| compound | space group | case | functional | result |
|---|---|---|---|---|
| F7PdScZn | P-1, #2 | - | r2SCAN meta-GGA | formation enthalpy -2.88 eV per atom |
| Li6Mn2O5F3 | Cc | - | r2SCAN+U | net magnetization 0.00 μB per atom |
| Ga2Mg2O3 | C2/m, #12 | - | r2SCAN meta-GGA | theoretical density 4.81 g/cc; formation energy with respect to competing phases 74 meV atom⁻¹; cohesive energy 4.66 eV per atom; total DOS at the Fermi energy 0.06 per eV per atom |
| RhHfO2(BO3) | P-421m | - | r2SCAN meta-GGA | net magnetization 0.00 μB per atom |
| GaMn3Pd2 | C2/m, #12 | - | r2SCAN meta-GGA | net magnetization 0.00 μB per atom |
| Ba3Fe4O9 | Im-3, #204 | - | r2SCAN+U | net magnetization 0.16 μB per atom |
| Zr4MnRh3 | Im-3m | - | r2SCAN meta-GGA | V/N 17.3 Å³/atom |
| CaAl2HfO6 | P21/m | - | r2SCAN meta-GGA | calculated E_g 5.76 eV |
| B2BeC3Mg2 | Amm2, #38 | (120) surface | r2SCAN+rVV10 | surface energy 1.14 J/m^2 |
| GaMgO4Sc | P2/c, #13 | - | r2SCAN+U | V/N 11.1 Å³/atom |
| CoGePd | Cmcm, #63 | double counting: fixed, bands: pbesol, kelvin: 600 | PBEsol+DMFT at 600 K with a fixed double counting, paramagnetic | energy gap from paramagnetic DMFT 0.0 eV; m*/m_band (DMFT) 2.09; coefficient of the T-linear electronic heat capacity per formula unit in DMFT 19.3 mJ/(mol K²); DMFT long-time local moment along one axis in the paramagnetic state, maximum over sites 0.60 μB; maximum DMFT instantaneous local moment √⟨m_z²⟩ 1.47 μB |
| LaS6SbTi | P21/m, #11 | - | r2SCAN+rVV10 | theoretical density 4.28 g/cc; formation energy with respect to competing phases 126 meV atom⁻¹; cohesive energy 4.58 eV per atom |
| CrN2Sr | I-42d, #122 | - | r2SCAN meta-GGA | E(lowest non-altermagnetic order) − E(lowest altermagnetic order) -141.2 meV per magnetic atom |
| Pd9Te | P4/nmm, #129 | - | r2SCAN meta-GGA | theoretical density 11.53 g/cc; formation energy with respect to competing phases 46 meV atom⁻¹; cohesive energy 4.00 eV per atom; total DOS at the Fermi energy 1.09 per eV per atom |
| Br6Cs2Os | I4/mmm, #139 | - | r2SCAN+rVV10 | formation enthalpy -1.15 eV per atom |
| Li2C2O4·8H2O | P-1 | - | r2SCAN meta-GGA | bulk modulus B_0 22 GPa |